Computed values

| compound | symmetry | system | functional | remark | result | measured |
|---|---|---|---|---|---|---|
| PdTaZn2 | #123 | (110) face, 8.1 Å film | r2SCAN | - | density of states within about 0.2 eV of the Fermi level 0.586 states/eV per atom | - |
| NbVO4 | Pmc21 | - | LDA+U | doubtful: it includes the strain energy of another functional's geometry | energy of mixing from VO2 and NbO2 in the Pnma structure -215.1 meV/atom | - |
| Ba3Mg8Sr | #156 | K dopant on a Ba site (KBa) (next to 3 Ba, 12 Mg and 1 Sr), 1 in 9 | PET-MAD-S 1.6 (machine-learned potential) | - | substitution energy 0.81 eV | - |
| SiO2 | P21/c | (001) surface, 12.3 Å film | r2SCAN+D3(BJ)-ATM | - | calculated band gap 6.42 eV | bulk SiO2 (quartz, P3121): band gap = 9.0 eV (approximate) |
| Ag2Au3CuIn2 | #8 | (010) face, 7.5 Å film | PBEsol | - | density of states within about 0.2 eV of the Fermi level 0.308 states/eV per atom | - |
| Al4Pd5Ta | #123 | - | PET-OMat-S (machine-learned potential) | - | elastic constant C44 89.23 GPa; Poisson's ratio (Hill average) 0.369; longitudinal speed of sound in a polycrystal 4.880 km/s; transverse speed of sound in a polycrystal 2.225 km/s; elastic Debye temperature 303.4 K | - |
| BiGaO3 | P21/c | (001) surface, 15.1 Å film | HSE06 | - | ionization energy 6.40 eV | - |
| Cu4P2Sc | - | film with its surfaces parallel to the (11-20) planes, about 8 Å thick (on the ordered crystal's own axes), with Au for the outermost Cu | r2SCAN | - | calculated band gap 0.00 eV | - |
| Ir2SiZr | #63 | (001) face, 3.4 Å film | PET-MAD-S 1.6 (machine-learned potential) | - | surface energy 3.05 J/m2 | - |
| Au5Ag | P4/mmm | neutral Au vacancy (site 2 of 3), 24-atom cell, Ag-rich | PBEsol | - | defect formation energy 0.61 eV | - |
| AuGaZr4 | #124 | neutral interstitial Ga (Ga_i), 24-atom cell, from the pure elements | vdW-DF-C09 | doubtful: it includes the strain energy of another functional's geometry | defect formation energy 0.91 eV | - |
| Hf5ScRu4Ga2 | I4/mmm | - | PET-OMAD-S (machine-learned potential) | - | shear modulus (Hill average) 68.31 GPa; Young's modulus (Hill average) 178.8 GPa; highest zone-centre vibration of the computed cell 267.2 cm⁻¹; energy of mixing from Sc3Ru2Ga and Hf3Ru2Ga in the P4/mmm structure -10.74 meV/atom; Poisson's ratio (Hill average) 0.309; longitudinal speed of sound in a polycrystal 4.514 km/s | - |